Computed values

With r2SCAN meta-GGA, we obtain for KSn4(PO4)3 (space group No. 161) a first-neighbor distance r(P–O) of 1.54 Å, a first-neighbor distance r(Sn–O) of 2.11 Å and a first-neighbor distance r(K–O) of 2.79 Å.
Calculations on CsKPdH4 (space group No. 119) with HSE06 hybrid DFT yield a calculated electronic band gap of 3.68 eV.